Formula, Space group, System, Functional, "Q_Bader(Re), q = +4 [e]", "Q_Bader(Re), q = +3 [e]", "Q_Bader(Re), q = +2 [e]"
Zn2SnO4, P4122, "Re on Zn's site, on the 4a site with 6 O neighbours at a mean 2.13 Å", r²SCAN, 2.80, 2.54, 2.23